According to HSE06 hybrid DFT, an extra F atom at the dangling bond of a C atom bound to three Si atoms near the interface of SiO₂ on the (0001) and (000-1) faces of 4H-SiC (0.9 Å into the 4H-SiC from its (0001̄) carbon-face interface with SiO₂ (interface 2)) (remark: one site in one model; shallow levels aren't counted; a lower structure may be missing) has a stable charge across the gap of 4H-SiC of 0.00 e.